formula & case & method & remark & ⁷¹Ga quadrupolar coupling constant C_Q [MHz] \\
\hline
amorphous GaZnO_x (Ga/Zn = 5/1) & Ga atom (bonded to 4 O at 1.80 to 1.90 Å), melt-quench model no. 7, without defects & LAK on r2SCAN geometries & such values missed their lab check; a learned potential made the glass & 15.8 \\